Q: What does ωB97X-D3(BJ) give for gaseous MoBr(CO) (name: bromo(carbonyl)molybdenum)?
A: The charge on the Mo atom from Hirshfeld population analysis (HPA) is 0.34 e, the charge on the Br atom from Hirshfeld population analysis (HPA) is -0.31 e, the Hirshfeld charge of the carbonyl ligand is -0.03 e, the net Hirshfeld spin population at the Mo site is 4.39, the net Hirshfeld spin population at the Br site is 0.14 and the carbonyl ligand Hirshfeld spin population is 0.48.

Task: estimate the r2SCAN ΔSCF result for Bi on Zn's site in wurtzite ZnO in P63mc (charge +3, atom: Zn with 3 O at 1.90 to 1.91 Å, 5.3 Å from the defect) (remark: such values missed their lab check, which had only other elements).
Answer: Zn 2p core-electron binding energy shift (ΔCEBE) relative to the pristine lattice 1.65 eV, initial-state contribution to the Zn 2p core-level shift relative to the perfect crystal 1.82 eV and core-hole screening component of the zinc 2p XPS chemical shift vs. the defect-free crystal -0.17 eV

Task: estimate the HSE06-D3(BJ)//r2SCAN+rVV10 result for the reaction GaCl3(g) → GaCl2* + Cl* (dissociative adsorption; the two halves go to opposite ends of two neighbouring dimers) at whichever two nearby dimer atoms give the lowest path (bare Ge and bare Ge) on clean Ge(001)-2×1 (2.56 nm² cell) (remark: r2SCAN+rVV10 missed its lab check on barriers; a higher saddle may lie on the way; a lower path may exist).
Answer: activation barrier relative to the adsorbed state 0.55 eV and E$_{TS}$ relative to separated reactants -1.77 eV

Task: estimate the LDA on r2SCAN+rVV10 geometries result for a free-standing (011) slab of polar orthorhombic (Pca21) HfO$_2$ with 7 cation layers (uncapped clean surfaces, c-axis polar) (remark: not checked against measurements; includes the effect of the field from its faces' net charge; it may have no barrier to the lower form; only metastable).
Answer: surface excess energy per unit area relative to the parent crystal, averaged over both sides 2.013 J m⁻² and relative energy with the bulk monoclinic (P21/c) phase set to zero 715.2 meV per cation

Task: estimate the DFT-r2SCAN result for an O atom (bonded to 4 In; 3.91 Å from the defect) at an O vacancy holding one H (charge -1; as H on metal; the missing O was bonded to 3 In and 1 Zn; nearest metals In at 1.7 Å, In at 2.3 Å, In at 2.5 Å, In at 2.5 Å and Zn at 3.5 Å) in amorphous indium zinc oxide with an atomic In:Zn ratio of 1:1 (remark: such values missed their lab check; a learned potential made the glass; it may ionize in a larger cell; metals trap two of the electrons, and in HSE06 such forms are almost never as stable as charge +1).
Answer: NQCC C_Q for ¹⁷O -2.31 MHz and asymmetry parameter η of the electric field gradient tensor 0.55

Task: estimate the HSE06 on r2SCAN geometries result for an extra Cu atom in amorphous Sc2O3 (charge -1, Fermi level at mid-gap, mean over cells' lowest sites) (remark: not checked against measurements; a learned potential made the glass).
Answer: solution energy relative to a free Cu atom 0.61 eV

Q: What does PBE0-D3(BJ)//ωB97X-D3(BJ) give for dissociative ionization of gaseous IrCl2(OH) to IrCl2⁺ + OH + 2e⁻ by electron impact (remark: not checked against measurements; a ground state's spin is unsure)?
A: The 0 K thermochemical limit for the reaction is 12.35 eV.

Task: estimate the a collision-limit estimate on PBE0-D3(BJ) result for the gas-phase reaction MgI2 → MgI + I (remark: not checked against measurements).
Answer: upper limit of log10 k∞ (k∞ in s⁻¹) at 200 °C -18.5, upper limit of log10 k∞ (k∞ in s⁻¹) at 300 °C -12.4 and upper limit of log10 k∞ (k∞ in s⁻¹) at 400 °C -8.1

Q: What does DFT-HSE06 give for a Ti substitutional on Ge in cristobalite-like germanium diselenide in I$\bar{4}$2d (chemical potentials referenced to the elemental phases) (remark: a hybrid suits this metal reservoir poorly; not checked against measurements)?
A: The formation energy ΔE$_f$ with the Fermi level at the center of the bandgap is -1.89 eV, the equilibrium charge state for a mid-gap Fermi level is 0.00 e, the formation energy at the VBM for charge state 0 is -1.89 eV, the formation energy at the VBM for charge state -1 is -0.36 eV and the formation energy at the VBM for charge state -2 is 1.84 eV.

Q: What does LAK on r2SCAN geometries give for an In atom (with a share of the trapped electrons; neighbours O at 2.11 and 2.21 Å; nearest metal Zn at 2.66 Å; 2.28 Å from the defect) at an O vacancy holding one H (charge -1; as H on metal; the missing O was bonded to 2 In and 1 Zn; nearest metals Zn at 1.8 Å, In at 2.3 Å, In at 2.3 Å, Ga at 3.2 Å and Ga at 3.7 Å) in low-density a-InGaZnO$_4$ (ρ = 4.75 g/cm³) (remark: such values missed their lab check, which had only other elements; a learned potential made the glass; metals trap two of the electrons, and in HSE06 such forms are almost never as stable as charge +1)?
A: The ¹¹⁵In nuclear quadrupole coupling constant (C_Q) is 385 MHz and the asymmetry parameter η of the electric field gradient tensor is 0.58.

Q: What does transition-state theory on CCSD(T)//PBE0-D3(BJ) give for the gas-phase reaction SiH3(NH2) → SiH2 + NH3 (remark: not checked against measurements)?
A: The log10(k∞/s⁻¹) at 200 °C is -20.7, the log10(k∞/s⁻¹) at 300 °C is -14.7 and the log10(k∞/s⁻¹) at 400 °C is -10.6.

Task: estimate the ωB97X-D3(BJ) (ωB97X-V for some structures) result for the gas-phase ligand exchange WOF4 + Si2H6 → WH(O)F3 + SiH3SiH2F.
Answer: molar activation entropy from infinitely separated reactants along the singlet reaction path at 1 bar and 298 K -153.2 J/(mol K) and zero-point energy of the singlet transition state relative to the separated reactants 5.3 kJ/mol